First-principles data

[Boltzmann equation in r2SCAN] W4Fe4Si3As (P-43m), temperature: 300: mean width of the phonons, as a share of their frequency, at 300 K by the Boltzmann equation in r2SCAN = 0.40 %, share of the lattice thermal conductivity that is tunnelling between modes at 300 K by the Boltzmann equation in r2SCAN = 1.00 %